With r2SCAN+SOC, we obtain for B1 Hf1 (Cmcm, no. 63) (remark: doubtful: it includes the strain energy of another functional's geometry) a ΔHf of -0.8 eV atom⁻¹. In experiments on B1 Hf1 (phase not stated), the formation enthalpy is -47 kcal/mol (298 K). Calculations on the (100) face of Au2 Ga1 La1 Sn1 (P4/nmm, no. 129) (9.1 Å film) with MACE-MPA-0 (machine-learned potential) yield an E_surf of 0.8 J m-2. With PBEsol+DMFT, we obtain for Pt6Ni5Si (Cmmm) a long-time d-shell moment in the paramagnet (maximum over sites) of 0.403 Bohr magnetons, a max. d-shell μ_inst of 1.065 Bohr magnetons and a quasiparticle mass enhancement factor m*/mb of 1.826. With vdW-DF-cx, we obtain for neutral Zr on the Ti site in Pt2 Si2 Ti1 Zr1 (P-4m2, no. 115) (48-atom cell) a calculated largest Eg near the Fermi energy of 1.065 eV and a calculated energy gap between occupied and unoccupied states of 1.065 eV. Calculations on a neutral Ca-site vacancy (8-fold site) in Br2 Ca3 Cu2 O4 (I4/mmm, no. 139) (33-atom cell) with LDA yield a N(E) within ~0.4 eV of EF of 0.255 states/eV per atom. Calculations on the (010) face of Mo2 V1 (Cmcm, no. 63) (13.0 Å film) with LDA (remark: doubtful: the k-mesh, or the interpolation on it, may be too coarse) yield a N(E) within ~0.2 eV of EF of 0.753 states/eV per atom. Calculations on Zr12PdIn3 (P4/mmm) with r²SCAN yield a N(E) within ~0.4 eV of EF of 0.977 states/eV per atom. With PBEsol, we obtain for the (100) face of Au1 Ni2 Zn1 (I-4m2, no. 119) (3.7 Å film) an average nearest-neighbor distance ⟨dNN⟩ of 2.459 Å, a distance between the top and bottom atomic planes of the slab of 2.429 Å and a smallest interatomic separation of 2.386 Å. With r²SCAN, we obtain for Hg3 Se2 Te3 Zn2 (Cm, no. 8) a V/N of 30 Å3/atom. With rMS-RPBEl, we obtain for Cd1 Pb2 Sn1 Te4 (P4/mmm, no. 123) a calculated bandgap energy of 0.0 eV. Calculations on Ge substituting for O (4-fold site) in In2Si2O7 (Fd-3m) (1 in 28) with DD-r2SCANH yield a calculated largest Eg near the Fermi energy of 3.109 eV and a calculated energy gap between occupied and unoccupied states of 3.109 eV. With PBEsol, we obtain for a Nb atom occupying a Zr lattice site in Cu1 Ni1 Zr4 (I422, no. 97) (1 in 16) a substitution energy E_sub of 0.4 eV. Calculations on B4 Hf5 N4 Sn3 (Cm, no. 8) with MS0 (remark: doubtful: it includes the strain energy of another functional's geometry) yield a formation energy referenced to the Cmcm phases of Hf2BN and Sn2BN of -54.78 meV per atom. Calculations on Al1 In1 N4 Sc2 (P4/mmm, no. 123) with MACE-MPA-0+D3(BJ) (machine-learned potential) yield a min. optical phonon freq. at Γ (imag. as negative) of -116.0 cm⁻¹. Calculations on neutral Ti on the Pd site in Cu2 Pd1 Ti2 (P4/nmm, no. 129) (40-atom cell) with r²SCAN yield an average outward movement of the atoms coordinating the defect site of 0.013 Å and a largest displacement magnitude among host-lattice atoms of 0.089 Å. With WC, we obtain for a Zn atom occupying a Mn lattice site in Fe2 Mn1 Si1 (Fm-3m, no. 225) (12.5% Zn) a N(E) within ~0.4 eV of EF of 0.731 states/eV per atom, a spin polarization ratio near the Fermi energy of 74.69 %, a total magnetic moment per cell of 19 Bohr magnetons and a maximum spin magnetic moment on a single atom of 2.438 Bohr magnetons.